Computed values

Compound, Symmetry, System, lab value, Method, Remark, Result
KClO4, "I41/a, tetragonal", -, KClO4 (Pnma): formation enthalpy -104 kcal/mol (298 K), rev-vdW-DF2, -, E_form -0.7 eV/atom
Na3AsF6, Aem2, -, -, r2SCAN meta-GGA, -, theoretical band gap E_g 5.4 eV
UGd3N4, "I4/mmm, tetragonal", -, -, r2SCAN meta-GGA, -, crystallographic density D_x 10.50 g/cm³; decomposition energy ΔE_d (compound minus competing phases) 23 meV/atom; cohesive energy per atom 6.31 eV/atom; total DOS at the Fermi energy 0.41 per eV per atom
C14 Be2Fe, "P63/mmc, hexagonal", NM calculation, -, r2SCAN meta-GGA, -, bulk modulus 197 GPa
SrKAs, "P63/mmc, hexagonal", -, -, optB86b-vdW, -, magnetic moment per atom 0.0 μB/atom
PdSc2Si2, "P4/mbm, tetragonal", -, -, the RPA on formation and cohesion (on PBEsol's orbitals), -, formation energy from exact exchange plus RPA correlation (EXX+RPA) -0.92 eV/atom; RPA atomization energy per atom 4.81 eV/atom
AlCu2PSe4, "I-4, tetragonal", -, -, r2SCAN+rVV10, -, V/N 22 Å³/atom
Dy2O2Te, "P-3m1, trigonal", -, -, DFT (PBE), 4f levels left out, theoretical band gap E_g 0.7 eV